Na3AgS2 (space group Ibam, orthorhombic); r²SCAN; B/G ratio 2.14; longitudinal sound velocity 4.24 km/s; S-wave velocity VS 2.27 km/s; average sound velocity 2.54 km/s; Debye temperature 265 K; minimum phonon thermal conductivity 0.60 W/m·K